Computed values

r2SCAN+rVV10 run on anatase TiO2(101) fluorinated to 5.2 terminal and 5.2 bridging F per nm², C atom (bonded to O and 2 C; one of 2 alike) of intact adsorbed acetylacetone (enol), coverage 0.86 × 10¹⁴ cm⁻² (remark: a bond of the surface opens) finished: bonded C–O distance = 1.26 Å, C-C bond length (min) = 1.42 Å, longest C–C bond = 1.49 Å, vertical offset Δz from the highest non-H atom of the pre-adsorption surface = 1.3 Å
r2SCAN+rVV10 run on silanol-terminated SiO2 (α-cristobalite, (101) face) with 4.9 single ≡Si–OH sites per nm², C atom (in C5HCuF6O2; bonded to O and 2 C; one of 2 alike) of the adsorbed product of the step O-H* + Cu(hfac)2 → O-Cu(hfac)* + Hhfac, coverage 0.61 × 10¹⁴ cm⁻² (remark: the product may have lower forms) finished: bonded C–O distance = 1.26 Å, C-C bond length (min) = 1.39 Å, longest C–C bond = 1.54 Å, vertical offset Δz from the highest non-H atom of the pre-adsorption surface = 3.0 Å
r2SCAN+rVV10 run on bare β-Si3N4(10-10), C atom (bonded to O, and to 2 N of the surface) of intact adsorbed CO, coverage 0.76 per nm² (remark: a bond of the surface opens) finished: bonded C–O distance = 1.19 Å, adsorbate–surface C–N bond length = 1.44 Å, vertical offset Δz from the highest non-H atom of the pre-adsorption surface = 0.8 Å
r2SCAN+rVV10 run on bare Ge(100) p(2×2) surface with tilted dimers, C atom (in C5O5W; bonded to O and W; one of 5 alike) of reacted W(CO)6 (split into C5O5W (on Ge) and CO (on Ge)), coverage 0.78 × 10¹⁴ cm⁻² (remark: other products may be lower) finished: bonded C–O distance = 1.15 Å, bonded C–W distance = 2.03 Å, vertical offset Δz from the highest non-H atom of the pre-adsorption surface = 2.0 Å